Computed values

## α-cristobalite SiO2(101) with 4.9 single silanols per nm², Mg atom (in C5H5MgO3; bonded to C, and to 4 O of the surface) of the adsorbed product of the step O-Mg(C5H5)* + O3 → O-Mg(C5H5O3)* (earlier: MgCp2 binds at O-H and loses Cp as CpH), coverage 0.61 per nm²
HSE06 ΔSCF on r2SCAN+rVV10 geometries results
remark: not checked against measurements; the product may have lower forms
chemical shift of the Mg 2p3/2 binding energy relative to Mg bonded to 10 C in gaseous MgCp2: -0.65 eV